First-principles data

Task: estimate the DFT (r2SCAN) result for FeCoIrZn [F-43m].
Answer: colour CIELAB (L*) 84, colour CIELAB (a*) -5, colour CIELAB (b*) 4 and colour CIELAB (C*) 7

Task: estimate the DFT (r2SCAN) result for La2IrPdZn [P4/nmm].
Answer: colour CIELAB (L*) 78, colour CIELAB (a*) 5, colour CIELAB (b*) 2 and colour CIELAB (C*) 5

Task: estimate the DFT (r2SCAN) result for Mg2Ag2Zn3 [C2/m].
Answer: colour CIELAB (L*) 88, colour CIELAB (a*) 2, colour CIELAB (b*) 1 and colour CIELAB (C*) 2

Task: estimate the DFT (r2SCAN) result for Ir3Te4S2 [C2/m].
Answer: colour CIELAB (L*) 73, colour CIELAB (a*) 1, colour CIELAB (b*) -4 and colour CIELAB (C*) 4

Task: estimate the DFT (r2SCAN) result for Zr5Te4 [I4/m].
Answer: colour CIELAB (L*) 71, colour CIELAB (a*) 4, colour CIELAB (b*) 6 and colour CIELAB (C*) 7

Task: estimate the DFT (r2SCAN) result for SrCuAg [P-6m2].
Answer: colour CIELAB (L*) 82, colour CIELAB (a*) -4, colour CIELAB (b*) 7 and colour CIELAB (C*) 8

Q: What does DFT (r2SCAN) give for Y5Pt3 [P63/mcm]?
A: The colour CIELAB (L*) is 80, the colour CIELAB (a*) is -1, the colour CIELAB (b*) is 7 and the colour CIELAB (C*) is 7.

Q: What does DFT (r2SCAN) give for Mg2Co [I4/mcm]?
A: The colour CIELAB (L*) is 79, the colour CIELAB (a*) is -1, the colour CIELAB (b*) is 0.00 and the colour CIELAB (C*) is 1.

Task: estimate the DFT (r2SCAN) result for DyOsB2 [Pnma].
Answer: colour CIELAB (L*) 75, colour CIELAB (a*) -2, colour CIELAB (b*) 3 and colour CIELAB (C*) 3

Q: What does DFT (r2SCAN) give for WMoNi2P4 [P-6m2]?
A: The colour CIELAB (L*) is 75, the colour CIELAB (a*) is 1, the colour CIELAB (b*) is -2 and the colour CIELAB (C*) is 2.

Task: estimate the DFT (r2SCAN) result for Cu6Ga [R-3].
Answer: colour CIELAB (L*) 87, colour CIELAB (a*) 3, colour CIELAB (b*) 13 and colour CIELAB (C*) 13

Task: estimate the DFT (r2SCAN) result for TiRhAl [P63/mmc].
Answer: colour CIELAB (L*) 82, colour CIELAB (a*) -2, colour CIELAB (b*) 5 and colour CIELAB (C*) 6

Task: estimate the DFT (r2SCAN) result for Ag2Au2Ga3 [C2/m].
Answer: colour CIELAB (L*) 86, colour CIELAB (a*) -1, colour CIELAB (b*) 1 and colour CIELAB (C*) 1

Task: estimate the DFT (r2SCAN) result for NdCu2Ge2 [I4/mmm].
Answer: colour CIELAB (L*) 75, colour CIELAB (a*) 4, colour CIELAB (b*) -1 and colour CIELAB (C*) 4

Q: What does DFT (r2SCAN) give for Ca3MgCu3 [Cmcm]?
A: The colour CIELAB (L*) is 90, the colour CIELAB (a*) is -4, the colour CIELAB (b*) is 12 and the colour CIELAB (C*) is 13.

Q: What does r2SCAN+U give for Mg6CrVO8 [P4/mmm]?
A: The colour CIELAB (L*) is 31, the colour CIELAB (a*) is -2, the colour CIELAB (b*) is -5 and the colour CIELAB (C*) is 5.